formula & symmetry & system & functional & maximum local spin moment [μB] \\
\hline
Fe₄Co₃PtNi₂ & No. 38 & (010) facet, film thickness 5.4 Å & hybrid DFT (HSE06) & 3.433 \\